Simulation summary

* HfNbN2 [C2/m], C2/m order: PET-OMAD-S (machine-learned potential) E_f -1.59 eV/atom
* BiAlS3 [R3c]: GGA-PBEsol softest optical mode frequency at q = 0 (negative if unstable) 62.90 cm^-1, average electronic part of the relative permittivity 10.74
* MoGeSi [Cm]: PW91 (remark: doubtful: it includes the strain energy of another functional's geometry) E_f -0.24 eV/atom
* HfZr2N3 [I4/mmm], +1% biaxial strain in the (100) plane: GGA-PBEsol E_strained − E_unstrained 3.717 meV atom⁻¹, average of the two in-plane principal stresses (tension taken as positive) 5.191 GPa